First-principles data

NaLaTi2O6 (sodium lanthanum titanium oxide) (P4/mmm) / DFT-r2SCAN / E_form -3.4 eV atom⁻¹
HfZr2N3 (hafnium zirconium nitride) (P-3m1) / PET-OMat-S (machine-learned potential) / E_form -1.8 eV atom⁻¹